Simulation summary

At the r²SCAN+rVV10 level, a free-standing (100) slab of antipolar orthorhombic (Pbca) ZrO2 with 4 cation layers (Miller indices referred to a 10.1 × 5.3 × 5.1 Å cell, clean surface) (remark: not checked against measurements) shows an in-plane surface stress τ in the direction of the 5.08 Å cell vector (positive in tension) of -2.44 N/m, a surface stress f_⊥ (perpendicular to the 5.08 Å cell edge, positive for tension) of 0.59 N/m and a magnitude of the surface stress f_xy (x along the 5.08 Å cell edge) of 0.00 N/m.